First-principles data

DFT (PBE) gives a (0001) film of LiNbO3 (about 9 Å thick) an IP of 6.65 eV.
MS2 predicts that the (110) surface of LiAgCl2 (space group P4/mmm) (10.7 Å film) has an IP of 5.10 eV.
DFT (PBEsol) predicts that a (110)-oriented surface of sinoite (disilicon dinitride oxide) (slab thickness = 14.1 Å) has an IP of 6.76 eV.
DFT (PBEsol) predicts that the (010) surface of ZrTiN2O (space group Cc) (8.1 Å film) has an IP of 5.88 eV.
DFT-LDA predicts that a (001) film of indium monochloride (approximately 9 Å thick) has an IP of 5.23 eV.
DFT (PBEsol) gives the (11-20) surface of MgZnO2 (space group P3m1) (6.5 Å film) an IP of 5.81 eV.
r2SCAN+rVV10 gives a sheet of ordered Zr₀.₅Ti₀.₅PCl (space group Pm, #6) (2-layer) (remark: doubtful) an IP of 6.72 eV.
LAK predicts that a (112̄0)-oriented PbCdSeTe surface (space group R3m, #160) (slab thickness = 8.5 Å) has an IP of 4.86 eV.
HSE06 hybrid DFT predicts that a (110)-oriented zinc blende aluminium phosphide surface (slab thickness = 9.7 Å) has an IP of 6.25 eV.
DFT-LDA predicts that a (112̄0)-oriented Pb₂SnSe₃ surface (space group P3̄m1, #164) (slab thickness = 8.5 Å) has an IP of 4.71 eV.
PBE+D3(BJ) gives a sheet of CdSn₅O₆ (space group Pm, #6) (2-layer) (remark: doubtful) an IP of 4.83 eV.
HSEsol predicts that the (11-20) surface of KO3Br (space group R3m) (5.9 Å film) has an IP of 7.77 eV.
HSE06 hybrid DFT gives a sheet of GeBiInSe4 an IP of 6.04 eV.
DFT (PBE) predicts that a (001)-oriented surface of karrooite (magnesium dititanate) (space group Cmcm, #63) (slab thickness = 5.1 Å) has an IP of 6.01 eV.
DFT-LDA gives a (100)-oriented Si₃GeSn₂ surface (space group Imm2, #44) (6.1 Å layer with hydrogen surface passivation) an IP of 4.52 eV.
HSE06@PBE predicts that the (11-20) surface of K4PtPd (space group R-3m) (8.0 Å film) has an IP of 3.31 eV.
rVV10 gives a sheet of 1T-hafnium(IV) selenide (thickness 1 layer) an IP of 5.54 eV.
HSE06 hybrid DFT predicts that a sheet of arsenic(III) selenide (space group C2/m, #12) (thickness 1 layer) has an IP of 5.51 eV.
r2SCAN meta-GGA predicts that a (001)-oriented WTiO₄ surface (space group P2₁/c, #14) (slab thickness = 9.9 Å) has an IP of 5.07 eV.
optB86b-vdW gives a (001) film of magnesia (t ≈ 10 Å, outermost Mg atoms replaced with Ge) an IP of 5.18 eV.
DFT-LDA gives a sheet of germanium(II) sulfide an IP of 4.72 eV.
HSE06@PBE predicts that a sheet of In₆Se₅S (space group Cm, #8) (2-layer) (remark: doubtful) has an IP of 6.12 eV.
optB88-vdW predicts that a (11-20) film of CaAl2Si2 (about 8 Å thick, with Mg for the outermost Ca) has an IP of 4.52 eV.
DFT (PBEsol) gives a (112̄0)-oriented alpha-lithium gallium oxide surface (slab thickness = 8.7 Å) an IP of 5.99 eV.